{"formula": "monolayer MoSSe (S side down) on Zn(10-10)", "xc": "r²SCAN+rVV10 with HSE06 band edges", "remark": "this method failed a lab check: a barrier's change between two contacts, against spectra", "n-SBH [eV]": 0.342, "p-SBH [eV]": 1.605}
{"formula": "NbPd3 on 6H-SiC(000-1)", "xc": "r²SCAN with HSE06 band edges", "remark": "this method failed its lab check", "n-SBH [eV]": 0.63, "p-SBH [eV]": 2.28}
{"formula": "amorphous Sc1O1.09N0.27 on 3C-SiC", "xc": "r²SCAN with hybrid band edges", "remark": "a learned potential made the glass; this method failed its lab check", "conduction band lineup (insulator measured from the semiconductor) [eV]": 1.811, "valence band lineup (semiconductor measured from the insulator) [eV]": 0.227}
{"formula": "Fm-3m NdSe(100) on I41/amd TaBO4(110)", "xc": "r²SCAN+rVV10 with HSE06 band edges", "remark": "this method failed a lab check: a barrier's change between two metals on one substrate; 4f levels left out", "n-SBH [eV]": 0.51, "p-SBH [eV]": 4.78}
{"formula": "C in place of N at the interface of ZrB2(0001) on GaN(0001)", "case": "2.85×10¹⁴ per cm²", "xc": "DFT-r2SCAN", "remark": "the cell has a built-in field; a lone dopant may differ; an idealized interface; this method failed its lab check on Si and Ge", "n-type SBH [eV]": 1.16, "Schottky barrier height to p-type material, φBp [eV]": 1.19}
{"formula": "film of orthorhombic Pd7Se4(100) on tetragonal SnO(001)", "xc": "r²SCAN+rVV10 with HSE06 band edges", "remark": "this method failed a lab check: a barrier's change between two metals on one substrate", "n-SBH [eV]": -0.08, "p-SBH [eV]": 0.32}
{"formula": "VNi2/c-BN(110) interface", "xc": "r²SCAN with HSE06 band edges", "remark": "this method failed its lab check", "n-SBH [eV]": 2.94, "p-SBH [eV]": 2.84}
{"formula": "OsO2 on SiGe(001)", "xc": "r²SCAN with HSE06 band edges", "remark": "this method failed its lab check", "n-SBH [eV]": 0.74, "p-SBH [eV]": 0.29}
{"formula": "Ir2Si on Si(111), with segregated La", "xc": "r²SCAN with HSE06 band edges", "remark": "this method failed its lab check", "n-SBH [eV]": 0.72, "p-SBH [eV]": 0.40}
{"formula": "Zr5Si3/Si(001) interface, with interfacial Ti", "xc": "r²SCAN with HSE06 band edges", "remark": "this method failed its lab check", "n-SBH [eV]": 0.28, "p-SBH [eV]": 0.84}
{"formula": "Be5Au/Si(110) interface", "xc": "r²SCAN with HSE06 band edges", "remark": "this method failed its lab check", "n-SBH [eV]": 0.52, "p-SBH [eV]": 0.60}
{"formula": "ScB2/ZnS(110) interface", "xc": "r²SCAN with HSE06 band edges", "remark": "this method failed its lab check", "n-SBH [eV]": 1.39, "p-SBH [eV]": 1.96}
{"formula": "S substituting for C at the TiC(111)/4H-SiC(0001) interface", "case": "2D concentration of 3.05×10¹⁴ atoms per cm²", "xc": "DFT-HSE06", "remark": "the cell has a built-in field; a lone dopant may differ; an idealized interface; the same calculation in r2SCAN failed its lab check on Si and Ge", "n-type SBH [eV]": 1.17, "Schottky barrier height to p-type material, φBp [eV]": 1.97}
{"formula": "Nb0.7Ba0.3O2.05/Ge stack", "xc": "r²SCAN with hybrid band edges", "remark": "a learned potential made the glass; this method failed its lab check", "conduction band lineup (insulator measured from the semiconductor) [eV]": 1.734, "valence band lineup (semiconductor measured from the insulator) [eV]": 3.314}
{"formula": "LaIr2/AlGaN2(10-10) interface", "xc": "r²SCAN with HSE06 band edges", "remark": "this method failed its lab check", "n-SBH [eV]": 2.55, "p-SBH [eV]": 1.63}
{"formula": "Pt(001) on La2O3(0001) (A-type sesquioxide structure)", "xc": "r²SCAN+rVV10 with HSE06 band edges", "n-SBH [eV]": 2.98}